Calculated properties

Q: What does r²SCAN give for a (010) film of PtPd4Bi (about 8 Å thick (on the ordered crystal's own axes), with Zn for the outermost Pd)?
A: The density of electronic states g(E) within roughly 0.2 eV on either side of the Fermi level is 0.419 states/eV per atom.

Q: What does r2SCAN+rVV10 give for the (100) surface plane of Co1 Ge1 La1 N1 (space group #129) (5.7 Å thick)?
A: The density of electronic states g(E) within roughly 0.2 eV on either side of the Fermi level is 0.471 states/eV per atom, the spin polarization ratio near the Fermi energy is -20.12 % and the highest spin magnetic moment among all atomic sites is 1.612 Bohr magnetons.